Calculated properties

When Nb2CH (space group P-3m1) is calculated with DFT-PBEsol, the mass density is 7.83 g/cc, the ΔE vs. competing phases is 12 meV atom⁻¹ and the DOS at E_F is 0.26 per eV per atom.